DFT results

| compound | symmetry | case | theory | remark | result |
|---|---|---|---|---|---|
| InGaZnO₄ (amorphous) | - | O atom (bonded to 1 Ga and 3 Zn; 3.41 Å from the defect) at interstitial H (charge -1; as a hydroxyl; nearest metals Zn at 2.5 Å, Zn at 2.5 Å, Ga at 2.7 Å, In at 2.9 Å and Ga at 3.0 Å) | LAK on r²SCAN geometries | such values missed their lab check; a learned potential made the glass; it may ionize in a larger cell; metals trap two of the electrons, and in HSE06 such forms are almost never as stable as charge +1 | ¹⁷O quadrupole coupling C_Q (eQV_zz/h) -1.97 MHz |
| decomposition of surface-bound Al(CH₃)₃F to surface-bound Al(CH₃)₃ and fluorine adatom on Mo(321) | - | - | RPBE//rev-vdW-DF2 | this method puts whole depositions too far uphill; a bond is so stretched that an adsorbate may be little more than its pieces | reaction energy for separately adsorbed reactants and products -0.88 eV |
| single gas-phase pair of neutral Ni and Rh atoms | - | putative electronic ground state | scalar-relativistic r²SCAN | - | E(HOMO) at a distance of 0.7 Å -4.50 eV; E(HOMO) at a distance of 0.8 Å -4.59 eV; E(HOMO) at a distance of 0.9 Å -4.64 eV; E(HOMO) at a distance of 1 Å -4.56 eV; E(HOMO) at a distance of 1.1 Å -4.39 eV; E(HOMO) at a distance of 1.2 Å -3.58 eV |
| gaseous NiCl2 | - | name: nickel dichloride | ωB97X-D3(BJ) | - | Hirshfeld partial charge on nickel 0.41 e; Hirshfeld partial charge on each chlorine atom -0.20 e; net Hirshfeld spin population at the Ni site 1.64; Hirshfeld spin density on each chlorine atom 0.18 |
| Pd₂Si | P6̄2m | Pd_Si defect, site with mult. 2 and site symm. -6.., lowest in energy of those found | r²SCAN + dilute-defect thermodynamics | not checked against measurements; the crystal distorts easily, so it may depend on the cell | E_f^eff (300 °C, stoichiometric) 1.53 eV; Arrhenius formation energy at 300 °C in Pd-rich material (0.2 at.% excess Pd) -0.03 eV; Arrhenius formation energy at 300 °C in Si-rich material (0.2 at.% excess Si) 2.46 eV |
| hydroxylated α-cristobalite SiO₂(101) with 4.9 single silanols per nm², after adsorption of 2.5 HF per nm² | - | simulation cell with a 1.63 nm² cross-section parallel to the surface | r²SCAN+rVV10 | - | E_v of the slab relative to E_vac -8.39 eV; lowest empty electronic level of the slab, measured from vacuum -1.87 eV |
| gaseous AsH(OH) | - | name: hydrido(hydroxo)arsenic | ωB97M-V//ωB97X-D3(BJ) | - | cation relaxation energy (E_relaxed − E_neutral geometry) -0.14 eV; anion relaxation energy (E_relaxed − E_neutral geometry) -0.29 eV |
| bare silicon (001) wafer surface, 2×1 reconstructed | - | reaction SiH3Cl(g) → SiH2Cl* + H* (dissociative adsorption) at neighbouring atoms of two dimers in one row (bare Ge and bare Ge), cell cross-section 2.36 nm² parallel to the surface | transition-state theory on r²SCAN+rVV10 | this method missed its lab check on barriers; a state with two lone dangling bonds may have a lower, spin-polarized form | log10 of the surface reaction rate constant in s⁻¹, starting from the adsorbed state, at 800 °C 9.6; log10 of the surface reaction rate constant in s⁻¹, starting from the adsorbed state, at 1000 °C 9.9 |
| gas-phase dissociative electron attachment e⁻ + CH2C≡CH → CH2C + CH⁻ | - | parent molecule: propargyl radical | ωB97M-V//ωB97X-D3(BJ) | not checked against measurements | thermochemical threshold E_th(0 K) 5.39 eV |
| alpha-Si₃N₄ | - | Zr_Si defect, Wyckoff position 6c, coordinated by 4 N at an average distance of 1.74 Å | G₀W₀@r²SCAN + r²SCAN relaxation energies | less sure for a partly filled d or f shell; the host's gap may be too narrow; not converged with the cell's size; not checked against measurements | acceptor ionization energy (0/-1) 5.33 eV |
| an isolated pair of neutral Ne and P atoms | - | lowest electronic state found, spin-unrestricted | scalar-relativistic r²SCAN | - | S² expectation value at an internuclear distance of 0.35 Å 0.75; S² expectation value at an internuclear distance of 0.4 Å 0.75; S² expectation value at an internuclear distance of 0.45 Å 0.75; S² expectation value at an internuclear distance of 0.5 Å 0.75; S² expectation value at an internuclear distance of 0.6 Å 0.77; S² expectation value at an internuclear distance of 0.7 Å 0.76 |
| GaSb | - | Ge_Ga defect, +1 charge state, 1 × 10²⁰ defects per cm³, excluding phonon scattering by free carriers | PBEsol (partly with r²SCAN force constants) + T-matrix and Boltzmann transport | the same calculation in r2SCAN missed its lab check on dopants that give free carriers; the defect's scattering is probably a little low; the change in the bonds probably reaches beyond the atoms calculated; the host's gap nearly or wholly closes in this functional | lattice thermal conductivity at 300 K with a boundary scattering length of 20 nm 3.93 W/(m·K); lattice thermal conductivity at 300 K with a boundary scattering length of 100 nm 8.81 W/(m·K); lattice thermal conductivity at 300 K with a boundary scattering length of 1000 nm 18.2 W/(m·K) |
| substrate-free film of 2 cation layers cut parallel to (0001) from a wurtzite-type AlN crystal (P63mc) | - | 2×2 slab model with a 33 Å² cross section, F⁻/H⁺ added to the positive/negative side, 3 per side | HSE06 on r²SCAN+rVV10 geometries | this method missed its lab check; sensitive to the arrangement of H; the k-mesh can miss a band edge | ionisation energy from the bulk band edge (polarisation's positive face) 9.96 eV; ionisation energy from the bulk band edge (polarisation's negative face) 5.39 eV |
| the gas-phase reaction AlBr2 → AlBr + Br | - | - | a collision-limit estimate on ωB97M-V//PBE0-D3(BJ) | not checked against measurements | upper bound on log10(k∞/s⁻¹) at 200 °C -7.7; upper bound on log10(k∞/s⁻¹) at 300 °C -3.7; upper bound on log10(k∞/s⁻¹) at 400 °C -0.9 |
| clean W(110) surface | - | reaction Hf(NEtMe)4 → C12H31HfN4* + H* (by C-H scission; Hf(NEtMe)4 = tetrakis(ethylmethylamido)hafnium) at a full inhibitor layer of butanethiol (bound by BuSH → C4H9* + S* + ½ H2; 2.7 per nm²), cell footprint 1.48 nm² | rev-vdW-DF2//r²SCAN+rVV10 | not checked against measurements; its electronic state is in doubt; the inhibitors move aside, over an unknown barrier | barrier height measured from the adsorbed state 1.16 eV |
| an isolated pair of neutral In and Ir atoms | - | lowest electronic state found, spin-unrestricted | scalar-relativistic ωB97M-V | unlike r2SCAN's | number of spin-up minus spin-down electrons with the atoms 0.45 Å apart 2 |
| MoCl₅ adsorbate on a clean TiO₂(101) substrate (anatase phase) | - | non-dissociative adsorption, θ = 0.86 nm⁻² | rev-vdW-DF2//r²SCAN+rVV10 | not checked against measurements | electronic adsorption energy ΔE_ads, exothermic negative -1.67 eV |
| dissociation of Ti(cyclo[CCHCHCHCH])* into Ti* and cyclo[CCHCHCHCH]* on the Al-terminated Al₃Ti(110) surface | - | - | optB88-vdW//rev-vdW-DF2 | the same calculation in rev-vdW-DF2 missed its lab check | energy barrier for the surface reaction from the adsorbed initial state 1.95 eV |
| dissociation step *CH₃C(C)O → *CH₃CO + *C on the (0001) facet of Ru | - | - | harmonic transition-state theory on rev-vdW-DF2 | this method missed its lab check on barriers | log10(k_f/s⁻¹) at 200 °C 7.8; log10(k_f/s⁻¹) at 300 °C 8.6; log10(k_f/s⁻¹) at 400 °C 9.2; log10 k_b (s⁻¹ per site, unit coverages) at 300 °C 6.9 |
| gas-phase reaction ZnH(NiPr2) → Zn + HNiPr2 | - | - | transition-state theory on r²SCAN-D4//PBE0-D3(BJ) | not checked against measurements | common logarithm of the unimolecular rate coefficient in the high-pressure limit (s⁻¹), 200 °C -13.1; common logarithm of the unimolecular rate coefficient in the high-pressure limit (s⁻¹), 300 °C -8.5; common logarithm of the unimolecular rate coefficient in the high-pressure limit (s⁻¹), 400 °C -5.2 |
| bilayer of MoSSe (Se-Mo-S from the bottom) on MoSSe (S-Mo-Se from the bottom) in AbA CbC stacking | - | stacking sequence read from the bottom up, capital letters denote anions | rev-vdW-DF2 | not checked against measurements; sensitive to the choice of valence shells | energy relative to AbA BaB stacking 28.81 meV per unit cell; vertical distance between the nearest atomic planes of adjacent layers 3.336 Å |
| clean TiN (100) facet | - | bis(ethylcyclopentadienyl)ruthenium adsorbed on a full inhibitor layer of butyltrihydroxysilane (bound by Si(nBu)(OH)3 → SiC4H11O3* + ½ H2; 5.6 per nm²), less one molecule per cell,, 1.78 nm² supercell, gas pressure 10 Pa | transition-state theory on r²SCAN+rVV10 | not checked against measurements; with estimated vibrations | log10 θ_eq of the intact molecule at 250 °C, neglecting reactions -8.9 |
| amorphous oxide with a metal composition of In:Ga:Zn = 1:1:4 | - | O atom (bonded to 2 In and 1 Zn; 3.16 Å from the defect) at an O vacancy (charge 0; the missing O was bonded to 4 Zn; nearest metals Zn at 1.7 Å, Zn at 1.8 Å, Zn at 2.0 Å, Zn at 2.1 Å and Zn at 2.8 Å) | HSE06 on r²SCAN geometries | such values missed their lab check; a learned potential made the glass | ¹⁷O quadrupole coupling C_Q (eQV_zz/h) 3.64 MHz |
| ZrI₃⁺ + I + 2e⁻ channel in electron ionization of gaseous ZrI₄ | - | - | ωB97M-V//ωB97X-D3(BJ) | not checked against measurements; includes a large, rough spin-orbit shift | thermochemical threshold E_th(0 K) 10.76 eV |
| reaction Co(acac)2* → Co(CH3C(O)CHC(CH2)O)(acac)* + H* on Al/Co-terminated CoAl(110) | - | acac: acetylacetonate | optB88-vdW//rev-vdW-DF2 | the same calculation in rev-vdW-DF2 missed its lab check | energy barrier for the surface reaction from the adsorbed initial state 0.07 eV; apparent activation barrier, referenced to the gas-phase reactant -2.50 eV |
| diamond-cubic Ge | Fd-3m | Al on Ge's site, charge -1, no free-carrier scattering, 1e20 defects/cm³ | r²SCAN + T-matrix and Boltzmann transport | this method missed its lab check on dopants that give free carriers | average rate of phonon scattering by defects at 0.5 THz from bond-stiffness changes alone 0.0058 ns⁻¹; average rate of phonon scattering by defects at 1 THz from bond-stiffness changes alone 0.10 ns⁻¹; average rate of phonon scattering by defects at 1.5 THz from bond-stiffness changes alone 0.78 ns⁻¹; average rate of phonon scattering by defects at 2 THz from bond-stiffness changes alone 9.4 ns⁻¹; average rate of phonon scattering by defects at 3 THz from bond-stiffness changes alone 12 ns⁻¹; average rate of phonon scattering by defects at 4 THz from bond-stiffness changes alone 2.8 ns⁻¹ |
| reaction CHFClI(g) + e⁻ → CHClI⁻(g) + F(g) | - | - | CCSD(T)//ωB97X-D3(BJ) | not checked against measurements | thermochemical threshold E_th(0 K) 2.81 eV |
| a single Mo adatom on Cu(111) with Si in a quarter of its top layer | - | - | r²SCAN+rVV10 | functionals disagree on its spin; the added element's arrangement is assumed | minimum adatom–Cu distance at the TS of the lowest-barrier hop 2.61 Å; z_TS − z_top(clean) for the lowest-barrier hop 2.15 Å; Bader charge at the saddle point of the lowest-barrier hop 0.43 e; absolute Hirshfeld spin moment of the adatom at the saddle point of the easiest hop 4.39 μB |
| 4H-SiC | P6₃mc | Fᵢ–Oᵢ center, 4H polytype, charge 0, spin 1/2, about Cs symmetry, nucleus: Si with 1 O at 1.76 Å and 4 C at 1.83 to 2.22 Å, 2.22 Å from the atom with the most spin | r²SCAN on HSE06 geometries | this charge is never the stable one; the isotropic part lacks core polarization | ²⁹Si Fermi contact term 23.4 MHz; ²⁹Si anisotropic hyperfine parameter b (with A∥ = a + 2b) -1.98 MHz |
| HfN | Fm3̄m | vacancies created by randomly removing Hf atoms, Hf-site fraction 24%, overall site fraction 12.0/100, no phonons, direction-averaged | LDA + Kubo-Greenwood on PBEsol geometries | not checked against measurements; over 15% unsure, as the sampled cells differ; the cells have too few levels near the Fermi level for a sure extrapolation; the true value may be far higher, owing to localization; it may even be an insulator | residual electrical resistivity 1690 μΩ cm; residual electrical resistivity normalized by defect concentration 140 μΩ cm per % of sites |
| gaseous CuS | - | name: copper monosulfide | binary-encounter-Bethe (BEB) theory on Hartree-Fock orbitals with an ωB97M-V threshold | not checked against measurements; Hartree-Fock's electronic state may differ from DFT's | electron-impact total ionization cross section (TICS) at 70 eV 7.14 Å²; electron-impact total ionization cross section (TICS) at 100 eV 6.96 Å²; electron-impact total ionization cross section (TICS) at 200 eV 5.81 Å²; electron-impact total ionization cross section (TICS) at 500 eV 3.74 Å²; electron-impact total ionization cross section (TICS) at 1000 eV 2.40 Å² |
| clean (110) surface of InP following HF adsorption to a coverage of 2.0 molecules/nm² | - | simulation cell with a 1.47 nm² cross-section parallel to the surface | r²SCAN+rVV10 | a rebuilt layer, which a real surface needn't reach | average Bader charge of added F bonded to 2 In, at least one of which lies more than 0.6 Å above it -0.80 e; ⟨d(F–In)⟩ for added F with 2-fold In coordination and at least one bonded In more than 0.6 Å above it 2.162 Å |